DFT results

At the r²SCAN+rVV10 level, K9Fe2S7 (space group P2_13) shows a shear modulus of 12.0 GPa, a Young's modulus of 31.1 GPa, a Poisson ratio of 0.30, a density of 2.31 g/cm³, a hydrostatic bulk modulus of 25.6 GPa and a universal anisotropy index of 0.03.